Relaxed structures from a DFT study of these cases:
- bulk monoclinic (P21/c) Hf0.5Zr0.5O2; ordered alloy, clamped to the polar phase's lattice in its (001) plane, twofold axis a along the polar phase's long axis
- bulk fcc Ni; stress-free
- a shorted capacitor of monoclinic (P21/c) Hf0.5Zr0.5O2 (001) between Ni(001) electrodes; 8 cation planes thick, ordered alloy, clamped to the polar phase's lattice, twofold axis a along the polar phase's long axis, fcc Ni strained to fit the film, abrupt single-domain model

They can include metastable forms, forms that only their symmetry keeps from distorting, and reference structures, such as a clean host or a free molecule. Many lattices were held, and may come from another functional. Learned potentials proposed many of the starting structures, and made any amorphous part.

A periodic stack of film and electrode (16 Hf, 54 Ni, 64 O and 16 Zr atoms, net moment 36.8 μB), relaxed in r2SCAN+rVV10 with its third lattice vector free:
150
Lattice="5.2469 5.0351 0 -5.2438 5.0351 0 -3.1404 -1.6439 32.2385" pbc="T T T"
Zr -2.371 7.435 0.096
Zr 2.759 7.389 0.154
O -3.539 4.033 0.475
O 1.715 3.997 0.495
O -1.302 5.792 0.99
O 3.934 5.829 1.086
O 1.229 1.311 1.43
O 1.219 6.298 1.437
O -1.783 3.084 2.115
O -1.743 8.093 2.092
Zr -2.848 4.824 2.385
Zr 2.392 4.79 2.388
Hf -0.234 1.962 2.785
Hf -0.195 6.994 2.783
O 0.836 3.666 3.075
O 0.849 8.713 3.069
O -1.326 5.453 3.739
O 3.912 5.443 3.759
O 1.36 5.949 4.013
O -3.886 5.959 4.005
O -0.821 2.679 4.741
O -0.809 7.715 4.74
Hf -5.024 4.428 4.988
Hf 0.22 4.422 4.99
Zr -2.403 1.563 5.401
Zr -2.397 6.605 5.394
O -3.446 3.308 5.644
O 1.802 3.31 5.644
O -1.259 5.046 6.381
O 3.989 5.042 6.39
O -4.007 5.57 6.601
O 1.238 5.565 6.607
O -1.822 2.26 7.369
O -1.821 7.294 7.367
Zr -2.859 4.013 7.596
Zr 2.388 4.012 7.601
Hf -0.228 1.152 8.01
Hf -0.226 6.188 8.01
O 0.788 2.904 8.245
O 0.79 7.939 8.245
O 3.884 4.649 9.002
O -1.362 4.65 8.997
O -3.911 5.169 9.204
O 1.334 5.169 9.209
O -0.816 1.879 9.961
O -0.815 6.915 9.961
Hf -5.045 3.63 10.196
Hf 0.2 3.629 10.196
Zr -2.415 5.807 10.605
Zr 2.832 5.806 10.61
O -3.45 2.525 10.837
O 1.796 2.526 10.839
O -1.263 4.254 11.599
O -1.262 9.285 11.605
O -4.013 4.777 11.817
O 1.234 4.774 11.825
O -1.826 1.476 12.562
O -1.826 6.509 12.562
Zr -2.866 3.222 12.806
Zr 2.376 3.216 12.813
Hf -0.246 0.358 13.218
Hf -0.244 5.398 13.217
O 0.786 2.106 13.466
O 0.797 7.142 13.464
O -1.383 3.871 14.194
O -1.38 8.898 14.201
O -3.935 4.377 14.448
O 1.304 4.368 14.467
O -0.87 1.108 15.138
O -0.86 6.155 15.131
Hf -5.038 2.824 15.421
Hf 0.175 2.826 15.424
Zr -2.415 5.029 15.82
Zr 2.825 5.001 15.822
O -3.488 1.703 16.091
O -3.521 6.762 16.114
O -1.241 3.522 16.771
O -1.252 8.512 16.777
O -3.958 3.993 17.122
O 1.28 4.028 17.215
O -1.732 0.755 17.731
O -1.736 5.823 17.712
Zr -2.788 2.432 18.054
Zr -2.888 7.424 18.11
Hf -5.506 4.607 18.366
Hf -0.187 4.813 18.449
O -4.444 6.297 18.768
O 0.745 6.641 18.752
O -1.47 3.418 19.293
O -1.568 8.376 19.36
Ni -4.225 2.284 20.618
Ni -2.545 4.118 20.735
Ni -4.164 5.814 20.651
Ni -0.701 2.406 20.772
Ni -2.442 0.699 20.932
Ni -5.874 4.129 20.895
Ni 1.031 4.116 20.908
Ni -2.44 7.465 20.885
Ni -0.731 5.726 20.995
Ni -2.49 2.412 22.541
Ni -4.193 4.081 22.529
Ni -0.689 0.758 22.566
Ni 1.041 2.402 22.563
Ni -0.73 4.05 22.589
Ni 2.8 4.092 22.622
Ni -2.492 5.761 22.569
Ni 1.042 5.773 22.6
Ni -0.679 7.45 22.611
Ni -2.452 0.744 24.348
Ni -0.712 2.411 24.342
Ni -5.947 4.095 24.35
Ni -2.462 4.082 24.331
Ni -4.206 5.766 24.334
Ni -0.714 5.752 24.337
Ni -2.454 7.438 24.339
Ni -4.202 2.418 24.352
Ni 1.038 4.078 24.352
Ni -2.465 -0.956 26.098
Ni -4.211 0.721 26.095
Ni -0.71 0.736 26.108
Ni -5.961 2.396 26.1
Ni -2.45 2.422 26.108
Ni 1.041 2.409 26.113
Ni -4.203 4.095 26.095
Ni -0.703 4.093 26.115
Ni -2.454 5.764 26.105
Ni -2.481 0.724 27.832
Ni -4.207 2.396 27.846
Ni -5.961 4.083 27.825
Ni -0.672 2.414 27.878
Ni -2.436 4.121 27.856
Ni 1.029 4.096 27.92
Ni -4.203 5.772 27.884
Ni -0.678 5.759 27.903
Ni -2.474 7.418 27.882
Ni -5.968 2.433 29.513
Ni -2.435 2.443 29.45
Ni -4.195 4.053 29.537
Ni -2.526 -0.984 29.551
Ni -0.714 0.715 29.561
Ni -0.628 4.054 29.712
Ni -2.471 5.764 29.674
Ni -4.184 0.842 29.827
Ni 1.008 2.373 29.793
O -1.586 -0.197 31.085
O -1.7 4.758 31.154
O -3.908 1.526 31.694
O -3.96 6.922 31.675
Hf -2.978 3.356 31.995
Hf -8.147 3.578 32.079
